HSE06-D3(BJ)//r2SCAN+rVV10 gives the etch step (*Si)2(*SiH)SiBr + Br2(g) → (*Si)2SiBr2 + *SiHBr (Br2 breaking the Si-Si dimer bond) on (2×1) Si(100) with one hydrogen atom chemisorbed on each atom of the surface dimers (1.18 nm² surface cell) (remark: its k-points omit Γ, so the gap may be too wide) a calculated initial thin-slab band gap including surface states of 2.10 eV, a HOMO level of the slab before the etch step (E_vac = 0) of -5.71 eV, a slab conduction band minimum (CBM) including surface states, relative to vacuum, before reaction of -3.61 eV and a calculated E_gap (thin slab, incl. surface states, TS) of 1.54 eV.